DFT results

1. trigonal AlPd4ZnZr2 (No. 164): r2SCAN unscreened plasma energy of the conduction electrons 4.49 eV, smallest eigenvalue of the unscreened plasma frequency tensor 4.00 eV, energy of the lowest plasmon mode 13.07 eV, percentage of solar radiation absorbed by an opaque slab 45 %, T_lum (film thickness 10 nm) 32 %, spectral width of the hyperbolic regime 0.00 eV
2. orthorhombic As7Rb4Zn7 (No. 63): r2SCAN+rVV10 unscreened plasma energy of the conduction electrons 1.89 eV, smallest eigenvalue of the unscreened plasma frequency tensor 0.13 eV, energy of the lowest plasmon mode 11.75 eV, percentage of solar radiation absorbed by an opaque slab 70 %, T_lum (film thickness 10 nm) 58 %, spectral width of the hyperbolic regime 0.68 eV
3. tetragonal Au7GaSr2 (No. 115): r2SCAN unscreened plasma energy of the conduction electrons 4.43 eV, smallest eigenvalue of the unscreened plasma frequency tensor 4.30 eV, plasmonic FOM (−Re ε/Im ε) at 633 nm 0.96, percentage of solar radiation absorbed by an opaque slab 34 %, T_lum (film thickness 10 nm) 44 %, spectral width of the hyperbolic regime 0.00 eV
4. La4Ni2C5 (Pmm2): r2SCAN unscreened plasma energy of the conduction electrons 2.09 eV, smallest eigenvalue of the unscreened plasma frequency tensor 1.71 eV, energy of the lowest plasmon mode 13.34 eV, percentage of solar radiation absorbed by an opaque slab 57 %, T_lum (film thickness 10 nm) 34 %, spectral width of the hyperbolic regime 0.00 eV
5. trigonal AgNbS4Ta (No. 156): r2SCAN+rVV10 unscreened plasma energy of the conduction electrons 2.44 eV, smallest eigenvalue of the unscreened plasma frequency tensor 0.39 eV, energy of the lowest plasmon mode 0.87 eV, transparency bandwidth above the plasmon resonance 0.32 eV, percentage of solar radiation absorbed by an opaque slab 67 %, T_lum (film thickness 10 nm) 53 %
6. orthorhombic Al3HfIr2NiTi2 (No. 38): r2SCAN unscreened plasma energy of the conduction electrons 1.47 eV, smallest eigenvalue of the unscreened plasma frequency tensor 0.68 eV, energy of the lowest plasmon mode 17.47 eV, percentage of solar radiation absorbed by an opaque slab 43 %, T_lum (film thickness 10 nm) 20 %, spectral width of the hyperbolic regime 0.00 eV
7. Ba5AgAu4 (P4/mmm): r2SCAN unscreened plasma energy of the conduction electrons 5.01 eV, smallest eigenvalue of the unscreened plasma frequency tensor 4.86 eV, energy of the lowest plasmon mode 8.95 eV, plasmonic FOM (−Re ε/Im ε) at 633 nm 0.07, percentage of solar radiation absorbed by an opaque slab 48 %, T_lum (film thickness 10 nm) 51 %
8. rhombohedral AuMg4Pt2Rh (No. 166): r2SCAN unscreened plasma energy of the conduction electrons 6.47 eV, smallest eigenvalue of the unscreened plasma frequency tensor 6.34 eV, energy of the lowest plasmon mode 15.10 eV, plasmonic FOM (−Re ε/Im ε) at 633 nm 0.62, percentage of solar radiation absorbed by an opaque slab 28 %, T_lum (film thickness 10 nm) 27 %
9. orthorhombic Ga5La2Pt (No. 63): r2SCAN unscreened plasma energy of the conduction electrons 3.15 eV, smallest eigenvalue of the unscreened plasma frequency tensor 2.76 eV, energy of the lowest plasmon mode 13.02 eV, percentage of solar radiation absorbed by an opaque slab 42 %, T_lum (film thickness 10 nm) 18 %, spectral width of the hyperbolic regime 0.00 eV
10. hexagonal P3Ti3V2 (No. 193): r2SCAN unscreened plasma energy of the conduction electrons 2.67 eV, smallest eigenvalue of the unscreened plasma frequency tensor 2.24 eV, energy of the lowest plasmon mode 20.44 eV, plasmonic FOM (−Re ε/Im ε) at 633 nm 0.14, percentage of solar radiation absorbed by an opaque slab 40 %, T_lum (film thickness 10 nm) 22 %
11. cubic AgS4Ti2 (No. 227): r2SCAN unscreened plasma energy of the conduction electrons 1.82 eV, energy of the lowest plasmon mode 18.88 eV, percentage of solar radiation absorbed by an opaque slab 67 %, T_lum (film thickness 10 nm) 44 %, interband ε2 averaged over 800–2500 nm 7.7
12. LaAg12 (I4/mmm): r2SCAN unscreened plasma energy of the conduction electrons 4.32 eV, smallest eigenvalue of the unscreened plasma frequency tensor 3.48 eV, energy of the lowest plasmon mode 7.70 eV, plasmonic FOM (−Re ε/Im ε) at 633 nm 1.4, percentage of solar radiation absorbed by an opaque slab 23 %, T_lum (film thickness 10 nm) 36 %